crystal	symmetry	theory	result
Ba2Pt6BP	R-3m	DFT-r2SCAN	mean Bader charge on barium atoms 1.33 e; mean Bader charge on platinum atoms -0.47 e; mean Bader charge on boron atoms 0.14 e; mean Bader charge on phosphorus atoms -0.01 e
Th2Au3Zn	#44	DFT-r2SCAN	V_zz at the Th nucleus 29.6 ×10²¹ V/m²; EFG asymmetry parameter η at the Th site 0.04; magnitude of e²qQ/h at the Th site 2227 MHz; Th NQR frequency ν_NQR (highest line) 668 MHz; V_zz at the Zn nucleus 10.1 ×10²¹ V/m²; EFG asymmetry parameter η at the Zn site 0.04
VMnIrZn	#216	DFT-r2SCAN	V 3d contribution to N(E_F) in states per eV per V atom 0.92; Mn 3d contribution to N(E_F) in states per eV per Mn atom 0.76; Ir 5d contribution to N(E_F) in states per eV per Ir atom 0.52; Zn 3d contribution to N(E_F) in states per eV per Zn atom 0.017
Y4NiMn3O12	P-1	r2SCAN+U	ΔH_f -2.95 eV per atom